Calculations on monoclinic MgCdTe₂ in Pm with r²SCAN+rVV10 shifted to the HSE06 gap yield a computed blueshift of the absorption onset from the bandgap of 0.10 eV, a direct-transition absorption onset at α = 10 × 10⁴ cm⁻¹ of 3.19 eV, a direct absorption coefficient at 589 nm of 0.00 per μm and an ideal solar cell efficiency for a 0.5 μm thick absorber with direct absorption only of 17.7 %.
Calculations on V3Al in P4/mmm with r²SCAN yield a bulk elastic modulus of 139 GPa.
Calculations on triclinic K₂Mo₂O₃(O₂)₄·4H₂O in P1̄ with HSE yield a computed smallest direct gap of 4.06 eV and a computed band gap with SOC of 4.06 eV.
Calculations on tetragonal La₂MnSb₄ in P4̄m2 with r²SCAN+rVV10 yield a mean Bader basin volume V_Bader of La of 23.4 Å3, a mean Bader basin volume V_Bader of Mn of 16.0 Å3 and a mean Bader basin volume V_Bader of Sb of 35.2 Å3.
Calculations on tetragonal LaCdSbO in P4/nmm with r²SCAN yield a magnitude of CQ(O) of 0.241 MHz and a highest O NQR frequency of 0.072 MHz.
With r²SCAN+U, we obtain for orthorhombic LiGdMnO₃ in Cmcm an on-site magnetic moment m_Gd of 6.82 μ_B and an on-site magnetic moment m_Mn of -4.38 μ_B.
With HSE, we obtain for orthorhombic RhSbSe in Pca2₁ a computed band gap of 1.17 eV.
Calculations on MnFeSiO4 in Pnma with r²SCAN+U yield a mean Bader basin volume V_Bader of Mn of 10.2 Å3, a mean Bader basin volume V_Bader of Fe of 10.2 Å3, a mean Bader basin volume V_Bader of Si of 2.9 Å3 and a mean Bader basin volume V_Bader of O of 13.9 Å3.
With r²SCAN shifted to the HSE06 gap, we obtain for triclinic BaSiB₂Se₆ in P1 a n∞ of 2.53, an optical dielectric constant of 6.39, an optical constant n at 589 nm of 2.67, a long-wavelength birefringence of 0.074, a birefringence (λ = 589 nm) of 0.098 and an Abbe number Vd of 14.
Calculations on FrNpSe3 in Pm-3m with r²SCAN+rVV10 yield a DOS(EF) (with SOC) of 0.52 per eV per atom.
Calculations on NaCl-type YS with r²SCAN yield a plasma frequency of 6.93 eV, a root-mean-square Fermi velocity of 9.24 ×10⁵ m/s and a figure of merit ρ0λ of 9.97 ×10⁻¹⁶ Ω m².
With r²SCAN, we obtain for orthorhombic Y₃Ir₂Cu in Pnma a zz component of the Cu electric-field-gradient tensor in its principal axis system of 6.31 ×10²¹ V/m², an asymmetry parameter of the electric field gradient at Cu of 0.19, a magnitude of CQ(Cu) of 33.6 MHz and a highest Cu NQR frequency of 16.9 MHz.
With r²SCAN+rVV10, we obtain for monoclinic ZrTaTe₄ in C2/m a magnitude of CQ(Ta) of 1255 MHz and a highest Ta NQR frequency of 266 MHz.
With r²SCAN, we obtain for trigonal SrCaZn₂In₂ in P3̄m1 a resistivity × MFP, worst axis of 24.9 ×10⁻¹⁶ Ω m².
Calculations on RbMnScTe3 in Cmcm with r²SCAN+rVV10 yield a magnetization M of 0.00 μ_B/atom.
With r²SCAN, we obtain for cubic MgMnZn₄ in F4̄3m an Im ε_inter at ħω = 0.5 eV of 133, an Im ε_inter at ħω = 0.75 eV of 76, an Im ε_inter at ħω = 1 eV of 49, an Im ε_inter at ħω = 1.25 eV of 39, an Im ε_inter at ħω = 1.5 eV of 35 and an Im ε_inter at ħω = 2 eV of 30.
Calculations on triclinic La₄Cu₆MnS₁₀ in P1̄ with r²SCAN yield a magnetization M of 0.00 μ_B/atom.
With r²SCAN, we obtain for ZnS in P3m1 an elastic constant C11 of 129 GPa, an elastic constant C12 of 60.0 GPa, an elastic constant C13 of 45.1 GPa, an elastic constant C33 of 147 GPa, an elastic constant C44 of 30.7 GPa and an elastic constant C14 of 0.0 GPa.
Calculations on trigonal BaMgAu₂Al₂ in P3̄m1 with r²SCAN yield a reflectivity at 450 nm of 51 %, a reflectivity at 550 nm of 49 %, a reflectivity at 633 nm of 55 % and a reflectivity at 650 nm of 58 %.
With r²SCAN, we obtain for Ca3PtIn5 in P-62m a zz component of the Ca electric-field-gradient tensor in its principal axis system of 1.17 ×10²¹ V/m², an asymmetry parameter of the electric field gradient at Ca of 0.24, a magnitude of CQ(Ca) of 1.16 MHz and a highest Ca NQR frequency of 0.247 MHz.
With r²SCAN, we obtain for monoclinic Ca₂PaNpO₈ in P2/m a conduction-band effective mass along a of 1.4 m₀.
With r²SCAN, we obtain for hexagonal Ca₅Si₇ in P6̄2m a Si–Si nearest-neighbor distance of 2.38 Å and a shortest Ca–Si distance of 2.91 Å.
With r²SCAN, we obtain for orthorhombic NbZnGa in Amm2 a heat of formation of -0.34 eV per atom.
Calculations on tetragonal Ba₄HfTi₃O₁₂ in I4mm with r²SCAN shifted to the HSE06 gap yield a n∞ of 2.19, an optical dielectric constant of 4.78, an optical constant n at 589 nm of 2.26, a long-wavelength birefringence of 0.027, a birefringence (λ = 589 nm) of 0.039 and an Abbe number Vd of 23.
With r²SCAN, we obtain for triclinic NbVPd in P1̄ a plasma frequency of 4.41 eV, a root-mean-square Fermi velocity of 3.63 ×10⁵ m/s, a figure of merit ρ0λ of 9.94 ×10⁻¹⁶ Ω m², a ħω_p,min of 3.77 eV, a maximum plasma energy ħω_p of 5.28 eV and a ρ0λ along the best axis of 6.70 ×10⁻¹⁶ Ω m².
With r²SCAN, we obtain for Ti2NbIn2 in C2/m a magnitude of CQ(Nb) of 45.4 MHz, a highest Nb NQR frequency of 6.99 MHz, a zz component of the In electric-field-gradient tensor in its principal axis system of -14.6 ×10²¹ V/m², an asymmetry parameter of the electric field gradient at In of 0.24, a magnitude of CQ(In) of 273 MHz and a highest In NQR frequency of 45.3 MHz.
With r²SCAN, we obtain for monoclinic Na₂CdPd₂O₆ in C2/m a conduction-band density-of-states effective mass of 3.4 m₀, a NC (300 K) of 1.5e+20 per cm³, an energy distance from the lowest conduction band to the next of 0.26 eV, an effective mass of a hole (m*h) of 3.1 m₀, an effective hole mass for density of states calculations of 5.2 m₀ and a NV (300 K) of 3e+20 per cm³.
Calculations on tetragonal Fe₄Ir₂AlSi in P4̄m2 with r²SCAN yield a position of the reflectivity dip of 420 nm and a reflectivity at the dip of 42 %.
Calculations on monoclinic GdB₃O₆ in C2/c with r²SCAN yield a mh* (2° from a*) of 1.2 m₀, a mh at 2° to [001] of 2.4 m₀ and a b-axis hole effective mass of 7.1 m₀.
With HSE, we obtain for monoclinic C₁₇H₁₈O₂ in P2₁ a computed smallest direct gap of 4.45 eV and a computed band gap with SOC of 4.42 eV.
Calculations on Ir-193 Moessbauer spectrometry of orthorhombic Sr₂Ir₂CuSi₃ in Amm2 with r²SCAN yield a ⟨δ⟩ relative to Ir metal of -0.10 mm/s.
Calculations on monoclinic MgSb₄Se₇ in C2/m with r²SCAN+rVV10 yield an elastic constant C44 of 9.6 GPa, an elastic constant C55 of 14.6 GPa, an elastic constant C66 of 38.2 GPa, an elastic constant C15 of -0.3 GPa, an elastic constant C25 of 0.8 GPa and an elastic constant C35 of 1.1 GPa.